DFT results

[DFT (r2SCAN)] Pt5CoCu4Bi2 in Cm: E_f = 0.0 eV per atom
[WC] La2Co3RuGe4 in P-4m2, #115 (remark: doubtful: it includes the strain energy of another functional's geometry): E_f = -0.6 eV per atom
[OFR2] FeMgIn3 in Pm-3m (remark: not the ground state; doubtful: it includes the strain energy of another functional's geometry): E_f = 0.3 eV per atom
[SOGGA] TiCr6Ge6 in P6/mmm: E_f = -0.2 eV per atom
[HSE06+D3(BJ)] ordered InSe0.5S0.5 in P21/m, #11 (remark: doubtful: it includes the strain energy of another functional's geometry): E_f = -0.6 eV per atom
[MS-PBEl] Ti5Ta in Amm2, #38 (remark: doubtful: it includes the strain energy of another functional's geometry): E_f = 0.1 eV per atom
[SevenNet-0 (machine-learned potential)] VTiPtSe6 in P3m1, #156 (remark: doubtful: it includes the strain energy of another functional's geometry): E_f = -0.7 eV per atom
[DFT (PBEsol)] LaLuCu2O4 in P-3m1, #164: E_f = -2.3 eV per atom
[PET-OMAD-S+D3(BJ) (machine-learned potential)] MgHgZn2TeSe3 in Cm, #8, Cm ordering, 50% unlike pairs: E_f = -0.5 eV per atom
[MACE-MPA-0 (machine-learned potential)] AuAg2SnBi in P3m1, #156: E_f = 0.1 eV per atom
[hybrid DFT (HSE06)] IrGa2O6 in Pnnm, #58 (remark: doubtful: it includes the strain energy of another functional's geometry): E_f = -1.1 eV per atom
[DFT (r2SCAN)] SnSiCo6Ge4 in P6/mmm (remark: doubtful: it includes the strain energy of another functional's geometry): E_f = -0.1 eV per atom
[PET-OMAD-S (machine-learned potential)] Hg3Zn5S6Te2 in P3m1, #156: E_f = -0.4 eV per atom
[DFT (LDA)] Ca2AgHgAs2 in P-6m2, #187 (remark: doubtful: it includes the strain energy of another functional's geometry): E_f = -0.7 eV per atom
[DFT (PBEsol)] Pt5Al in Cmmm, #65: E_f = -0.5 eV per atom
[BEEF-vdW] Y2Zr2Rh3 in R-3m, #166: E_f = -0.7 eV per atom